Calculated properties

DFT-r2SCAN run on interstitial H in amorphous In2O3 (in cells of 150 atoms), charge +1, as a hydroxyl whose O is bonded to In at 2.09 Å, In at 2.14 Å, with the next O 1.62 Å from H (remark: a learned potential made the glass; this method's wavenumbers just missed their lab check) finished: harmonic wavenumber of the O–H stretching mode = 2876 cm-1, O–H bond length = 1.007 angstrom, Bader charge on H = 0.60 e
DFT-r2SCAN run on H at an interstitial site in amorphous In-W oxide (In:W = 5:1 at. ratio), charge -1, as a hydroxyl whose O is bonded to In at 2.16 Å, In at 2.18 Å, In at 2.40 Å, with the next O 1.92 Å from H (remark: a learned potential made the glass; this method's wavenumbers just missed their lab check) finished: harmonic wavenumber of the O–H stretching mode = 3570 cm-1, O–H bond length = 0.976 angstrom, Bader charge on H = 0.61 e
DFT-r2SCAN run on H at an interstitial site in amorphous In-Mg oxide (In:Mg = 5:1 at. ratio), charge -1, as a hydroxyl whose O is bonded to In at 2.23 Å, In at 2.24 Å, In at 2.38 Å, with the next O 1.64 Å from H (remark: a learned potential made the glass; this method's wavenumbers just missed their lab check) finished: harmonic wavenumber of the O–H stretching mode = 2857 cm-1, O–H bond length = 1.007 angstrom, Bader charge on H = 0.61 e
DFT-r2SCAN run on H interstitial in amorphous In-Sn-Zn-O (In:Sn:Zn = 4:1:1), charge +1, as a hydroxyl whose O is bonded to In at 2.19 Å, In at 2.24 Å, In at 2.26 Å, with the next O 2.02 Å from H (remark: a learned potential made the glass; this method's wavenumbers just missed their lab check) finished: harmonic wavenumber of the O–H stretching mode = 3442 cm-1, O–H bond length = 0.984 angstrom, Bader charge on H = 0.61 e
DFT-r2SCAN run on H at an interstitial site in amorphous In-Sn oxide (In:Sn = 5:1 at. ratio), charge +1, as a hydroxyl whose O is bonded to Sn at 2.08 Å, In at 2.18 Å, In at 2.64 Å, with the next O 1.64 Å from H (remark: a learned potential made the glass; this method's wavenumbers just missed their lab check) finished: harmonic wavenumber of the O–H stretching mode = 3003 cm-1, O–H bond length = 0.999 angstrom, Bader charge on H = 0.60 e